Task: estimate the r2SCAN+SOC result for rhodium silicide (RhSi) [P2<sub>1</sub>/c, no. 14] (remark: The undoped crystal's own electrons and holes change the coefficient by 10 μV/K or more up to 10²⁰ per cm³ at 300 K, up to 10²¹ at 600 K and up to 10²¹ at 900 K, and the second set's often at heavier doping and lower temperature too. Those values, of which some even have their sign reversed, hang on the overlap, and on giving electrons and holes the same relaxation time. HSE06 gives these bands no gap).
Answer: intrinsic σ/τ at 300 K 39 ×10¹⁸ per Ω m s, intrinsic σ/τ at 600 K 42 ×10¹⁸ per Ω m s and intrinsic σ/τ at 900 K 47 ×10¹⁸ per Ω m s

Task: estimate the HSE06+SOC result for SnInSbSe [R3m, no. 160].
Answer: σ<sub>a</sub>/τ (undoped, 300 K) 17 ×10¹⁸ per Ω m s, σ<sub>a</sub>/τ (undoped, 600 K) 19 ×10¹⁸ per Ω m s, σ<sub>a</sub>/τ (undoped, 900 K) 22 ×10¹⁸ per Ω m s, intrinsic σ/τ along c at 300 K 2.8 ×10¹⁸ per Ω m s, intrinsic σ/τ along c at 600 K 3.1 ×10¹⁸ per Ω m s and intrinsic σ/τ along c at 900 K 3.4 ×10¹⁸ per Ω m s